DFT results

compound	space group	system	theory	remark	result
Ta2Ni5Pd5	Pmmm	-	LDA (VWN)	-	density of states within about 0.4 eV of the Fermi level 0.782 states/eV per atom
PtZn	Pmmn, orthorhombic	-	mBEEF	-	density of states within about 0.4 eV of the Fermi level 0.342 states/eV per atom
HfZn<sub>3</sub>AlGa<sub>2</sub>	C2/m, monoclinic	C2/m order with 67% unlike pairs	DFT-PBEsol	-	density of states within about 0.4 eV of the Fermi level 0.290 states/eV per atom
MnCu3Fe6Al6	C2	+1% biaxial strain in the (010) plane, other dimensions held	DFT-PBEsol	-	density of states within about 0.4 eV of the Fermi level 0.972 states/eV per atom; spin polarisation near the Fermi level 2.88 %; largest spin moment on one atom 2.120 μB; energy relative to the unstrained cell 2.701 meV/atom; mean in-plane stress, positive in tension 3.777 GPa
Mo<sub>4</sub>Co<sub>2</sub>CuNi	Pmm2, orthorhombic	-	r2SCAN+rVV10	-	density of states within about 0.4 eV of the Fermi level 0.786 states/eV per atom
Mg2Si	Pnma	-	vdW-DF-C09	-	density of states within about 0.4 eV of the Fermi level 0.217 states/eV per atom
Ti<sub>3</sub>N<sub>2</sub>O	C2/m, monoclinic	on the lattice of Ti3C2O	DFT-PBEsol	-	density of states within about 0.4 eV of the Fermi level 0.455 states/eV per atom; shear modulus (Hill average) 138.5 GPa; Young's modulus (Hill average) 344.9 GPa; Poisson's ratio (Hill average) 0.245; longitudinal speed of sound in a polycrystal 8.792 km/s; transverse speed of sound in a polycrystal 5.112 km/s
InGaAlSb<sub>3</sub>	P1, triclinic	Cm order	MVS	doubtful: the cells may differ in a second way, such as a distortion that only some of them made, so their differences needn't come from the stated change	density of states within about 0.4 eV of the Fermi level 0.390 states/eV per atom
Au<sub>2</sub>CuAlTe<sub>4</sub>	Aem2, orthorhombic	at 1.5 GPa	LAK	-	density of states within about 0.4 eV of the Fermi level 0.500 states/eV per atom
UPt<sub>2</sub>In	I4/mmm, tetragonal	+1% biaxial strain in the (001) plane	DFT-r2SCAN	doubtful	density of states within about 0.4 eV of the Fermi level 0.909 states/eV per atom; largest spin moment on one atom 2.207 μB; energy relative to the unstrained cell 1.943 meV/atom; mean in-plane stress, positive in tension 1.522 GPa
Pd<sub>2</sub>AuTl	Fm-3m, cubic	-	DFT-r2SCAN	-	density of states within about 0.4 eV of the Fermi level 0.393 states/eV per atom
paramontroseite VO<sub>2</sub>	-	+2% uniaxial strain along [001]	DFT (LDA)	-	density of states within about 0.4 eV of the Fermi level 0.607 states/eV per atom; spin polarisation near the Fermi level 65.86 %; largest spin moment on one atom 0.980 μB
CrGa	Pm-3m, cubic	-	r2SCAN-L	-	density of states within about 0.4 eV of the Fermi level 0.520 states/eV per atom; largest spin moment on one atom 3.355 μB
Al<sub>3</sub>B<sub>4</sub>Sb<sub>5</sub>As<sub>2</sub>	Imm2, orthorhombic	-	DFT-PBEsol	-	density of states within about 0.4 eV of the Fermi level 0.101 states/eV per atom
Cu<sub>5</sub>Rh<sub>7</sub>	P3m1, trigonal	-	DFT-r2SCAN	-	density of states within about 0.4 eV of the Fermi level 1.197 states/eV per atom
Li<sub>2</sub>MnZrSe<sub>4</sub>	P2/m, monoclinic	spins ferromagnetic	SOGGA	-	density of states within about 0.4 eV of the Fermi level 0.205 states/eV per atom; spin polarisation near the Fermi level 41.73 %; largest spin moment on one atom 4.231 μB
CrMoSi2C4	P3m1	on the lattice of NbMoSi2C4	MS-PBEl	-	density of states within about 0.4 eV of the Fermi level 0.254 states/eV per atom; spin polarisation near the Fermi level 8.07 %; largest spin moment on one atom 2.196 μB
TaMo<sub>3</sub>S<sub>7</sub>Se	P3m1, trigonal	-	SOGGA	-	density of states within about 0.4 eV of the Fermi level 0.189 states/eV per atom
FeCo3Ni12	P4/mmm	-	DFT-r2SCAN	-	density of states within about 0.4 eV of the Fermi level 1.003 states/eV per atom; spin polarisation near the Fermi level -72.03 %; largest spin moment on one atom 3.111 μB
Ni<sub>3</sub>GeSe<sub>4</sub>	Pc, monoclinic	-	DFT-r2SCAN	-	density of states within about 0.4 eV of the Fermi level 0.764 states/eV per atom; energy relative to the I-42m order 26.01 meV/atom
CoRuNi<sub>2</sub>Cu<sub>8</sub>	I4/mmm, tetragonal	-	optB88-vdW	-	density of states within about 0.4 eV of the Fermi level 0.831 states/eV per atom; spin polarisation near the Fermi level -12.15 %; largest spin moment on one atom 1.585 μB
Ru<sub>6</sub>Al<sub>5</sub>Si	Cmmm, orthorhombic	-	DFT-PBEsol	-	density of states within about 0.4 eV of the Fermi level 0.658 states/eV per atom; shear modulus (Hill average) 119.8 GPa; Young's modulus (Hill average) 306.1 GPa; Poisson's ratio (Hill average) 0.278; longitudinal speed of sound in a polycrystal 6.892 km/s; transverse speed of sound in a polycrystal 3.822 km/s
MnGaGe	P4/nmm, tetragonal	no spin	r2SCAN-L	-	density of states within about 0.4 eV of the Fermi level 0.862 states/eV per atom
simple cubic BaBiO<sub>3</sub>	-	at 6 GPa	DFT-HSE06	doubtful: the cells may differ in a second way, such as a distortion that only some of them made, so their differences needn't come from the stated change	density of states within about 0.4 eV of the Fermi level 0.118 states/eV per atom